Simulation summary

formula & case & functional & shortest bond length from Cu to the ligand's ring N [Å] & longest bond length from Cu to the ligand's ring N [Å] & shortest Cu–O$_{w}$ bond distance [Å] & max. copper–water bond length r(Cu–O$_{w}$) [Å] \\
\hline
[Cu(C$_{2}$H$_{2}$N$_{3}$)(C$_{2}$H$_{3}$N$_{3}$)(H$_{2}$O)$_{3}$]⁺ dissolved in water & square pyramidal, doublet, ligand bound by 2 ring N, protonated at ring N; ligand, in any protonation state: 1,2,4-triazole & B3LYP-D4/C-PCM with no outer waters & 1.964 & 1.996 & 2.044 & 2.291 \\